| crystal | symmetry | system | method | remark | result |
|---|---|---|---|---|---|
| ThCr2Si2-type BaPd$_2$As$_2$ | I4/mmm | (100) slab, thickness t = 4.5 Å | PET-OMAD-S (machine-learned potential) | - | surface energy 0.6 J/m2 |
| orthorhombic LiBiCl$_2$Br$_2$ | Cmmm | - | r2SCAN+rVV10 | - | energy of formation -1.4 eV/atom |
| β-Ge$_3$N$_4$ | P6$_3$/m | neutral vacancy on the germanium sublattice (VGe), 28-atom host supercell | DFT (LDA) | doubtful: the moment doesn't fit the electron count, so bands are partly filled on this k-mesh | net spin moment of the cell 3.618 μB; largest spin moment on one atom 0.682 μB |
| HfZrO4 | Cmmm | (100) surface, 3.4 Å film | DFT (r2SCAN) | - | mean distance to the nearest neighbour 2.046 Å; distance between the film's outermost nuclei 2.572 Å; shortest distance between two atoms 2.026 Å |